DFT results

Calculations on an O atom (bonded to 2 In, 1 Ga and 1 Zn; 3.00 Å from the defect) at interstitial H (charge +1; as a hydroxyl; nearest metals Ga at 2.4 Å, Ga at 2.6 Å, Zn at 2.6 Å, Zn at 2.9 Å and Ga at 3.0 Å) in InGaZnO4 in a low-density amorphous state at 5.53 g/cm³ with r2SCAN meta-GGA (remark: not checked against measurements; a learned potential made the glass; without the cell's charged background, about 0.2 eV higher per unit of positive charge; with the core hole its sign may differ) yield an initial-state oxygen 1s core-electron binding energy minus its mean value in the film without defects of 0.06 eV and an initial-state chemical shift of the O 1s XPS binding energy from the same atom's defect-free value of 0.18 eV.